Calculated properties

Im-3m Li(100) on Fm-3m Yb(100)
functional: r²SCAN+rVV10
interface separation energy: 0.840 J/m²
shortest interfacial contact distance: 3.34 Å

TiN(100) [Fm-3m] deposited on Zr$_{2}$N$_{2}$S(0001) [P6$_{3}$/mmc]
functional: r²SCAN+rVV10 with HSE06 band edges
remark: this method failed a lab check: a barrier's change between two metals on one substrate
n-type SBH: -0.0351 eV
p-type SBH: 1.47 eV

Fm-3m CaS(100) on Fd-3m Si(100), fit 3
functional: r²SCAN+rVV10
shortest interfacial contact distance: 2.33 Å
interface dipole (ID): -1.93 eV

2D heterostructure WTeSe/GaS
functional: r²SCAN+rVV10
interface binding energy: 14.9 meV/Å^2
van der Waals gap: 3.52 Å
interfacial dipole shift: 0.0439 eV

Cu$_{2}$SiSe$_{3}$(010) [Cc]/YF$_{3}$(010) [Pnma] heterojunction
functional: r²SCAN+rVV10 with HSE06 band edges
valence band offset E$_{v}$(Cu$_{2}$SiSe$_{3}$) − E$_{v}$(YF$_{3}$): 5.90 eV
conduction band offset E$_{c}$(Cu$_{2}$SiSe$_{3}$) − E$_{c}$(YF$_{3}$): -3.00 eV

Mo$_{2}$N(001) [I4$_{1}$/amd] grown on TiO(20-1) [C2/m]
functional: r²SCAN+rVV10
interface separation energy: 3.64 J/m²
shortest interfacial contact distance: 2.07 Å
V$_{CPD}$: 0.967 eV

Cu(110) [Fm-3m] grown on SrO(100) [Fm-3m], lattice match 2
functional: r²SCAN+rVV10
remark: this method failed a lab check: work of separation
interface separation energy: 1.42 J/m²

P63/mmc LiO(11-20) on Pm-3m SrTiO3(110)
functional: r²SCAN+rVV10
interface separation energy: 1.70 J/m²
shortest interfacial contact distance: 1.75 Å
interface dipole (ID): -1.17 eV

Mo$_{2}$N(001) [I4$_{1}$/amd] grown on FeGa$_{3}$(001) [P4$_{2}$/mnm]
functional: r²SCAN+rVV10
remark: this method failed a lab check: work of separation
interface separation energy: 2.91 J/m²

CaGe$_{2}$O$_{5}$(100) [P-1] grown on SrIn$_{2}$P$_{2}$(0001) [P6$_{3}$/mmc]
functional: r²SCAN+rVV10
interface separation energy: 1.27 J/m²
shortest interfacial contact distance: 2.07 Å
interface dipole (ID): 1.91 eV

Ag(111) [Fm-3m] deposited on GeSe(100) [Pnma]
functional: r²SCAN+rVV10 with HSE06 band edges
remark: this method failed a lab check: a barrier's change between two metals on one substrate
n-type SBH: 0.652 eV
p-type SBH: 0.680 eV

R-3m BaSiF6(10-10) on R-3c Al2O3(01-12), fit 2
functional: r²SCAN+rVV10
interface separation energy: 0.789 J/m²
shortest interfacial contact distance: 1.92 Å
interface dipole (ID): -0.630 eV

ZrW$_{2}$(100) [Fd-3m] grown on Rh$_{2}$O$_{3}$(100) [Pbcn]
functional: r²SCAN+rVV10
remark: this method failed a lab check: work of separation
interface separation energy: 5.55 J/m²

Pd$_{20}$Te$_{7}$(01-12) [R-3] grown on LaRh(010) [Cmcm]
functional: r²SCAN+rVV10
interface separation energy: 2.38 J/m²
shortest interfacial contact distance: 2.65 Å
V$_{CPD}$: 1.94 eV

CuGaSe$_{2}$(110) [I-42d]/BiAlO$_{3}$(11-20) [R3c] heterojunction
functional: r²SCAN+rVV10 with HSE06 band edges
valence band offset E$_{v}$(CuGaSe$_{2}$) − E$_{v}$(BiAlO$_{3}$): 2.39 eV
conduction band offset E$_{c}$(CuGaSe$_{2}$) − E$_{c}$(BiAlO$_{3}$): 0.0781 eV

ThRh$_{3}$(110) [Pm-3m] grown on SrCuAs(10-12) [P6$_{3}$/mmc]
functional: r²SCAN+rVV10
remark: this method failed a lab check: work of separation
interface separation energy: 2.72 J/m²